Simulation summary

At the DFT-LDA level, NiCu₆Al (space group R-3m, no. 166) shows a D_calc of 8.680 g/cc, a mean nearest-neighbour distance of 2.414 Å, an a-axis length of 3.976 Å, a unit-cell edge length c of 19.58 Å and a mean distance between the nickel site and the 14 closest atoms of 2.588 Å.